Computed values

Calculations on the monoclinic FeMnGdSrO6(100) surface (P2_1, #4) with r2SCAN+U yield a surface energy of 1.4 J/m².
Calculations on the tetragonal BeGeSb2(114) surface (I-42d, #122) with r2SCAN+rVV10 yield a surface energy of 0.9 J/m².
Calculations on the (20-21) surface of TiTaB2N (P3m1) with DFT (PBEsol) yield a surface energy of 3.3 J/m².
Calculations on the hexagonal thorium nickel phosphide Th2NiP2(20-23) surface (P6_3/mmc, #194) (spin-unpolarized) with DFT (r2SCAN) yield a surface energy of 1.5 J/m².
Calculations on the half-Heusler CaLiAs(211) surface (F-43m, #216) with DFT (r2SCAN) yield a surface energy of 0.8 J/m².
Calculations on the trigonal GeS2(10-13) surface (P3_121, #152) with DFT (r2SCAN) yield a surface energy of 0.3 J/m².
With DFT (r2SCAN), we obtain for the orthorhombic MoScO4F(011) surface (Pnma, #62) a surface energy of 0.5 J/m².
Calculations on the (001) surface of Fr4RaSr2CaBi4 (Pmn21) with r2SCAN+rVV10 yield a surface energy of 0.4 J/m².
Calculations on the gamma′-V2O5(001) surface with DFT (r2SCAN) yield a surface energy of 0.3 J/m².
With DFT (r2SCAN), we obtain for the hexagonal scandium manganese silicide ScMnSi(10-10) surface (P-62m, #189) a surface energy of 1.8 J/m².
With DFT (r2SCAN), we obtain for the monoclinic barium manganese oxide Ba2Mn2O5(021) surface (C2, #5) (remark: may be polar) a surface energy of 1.0 J/m².
Calculations on the orthorhombic barium magnesium sulfide BaMgS2(101) surface (Pnma, #62) with DFT (r2SCAN) yield a surface energy of 0.6 J/m².
With DFT (r2SCAN), we obtain for the hexagonal Mn-Fe compound MnFe6(11-21) surface (P-6m2, #187) a surface energy of 2.1 J/m².
Calculations on the (210) surface of Ru2P (Fm-3m) with DFT (r2SCAN) yield a surface energy of 1.9 J/m².
Calculations on the orthorhombic platinum tin selenide PtSnSe3(103) surface (Pnma, #62) with r2SCAN+rVV10 yield a surface energy of 0.3 J/m².
Calculations on the (101) surface of YCoRu (Imma) with DFT (r2SCAN) yield a surface energy of 2.0 J/m².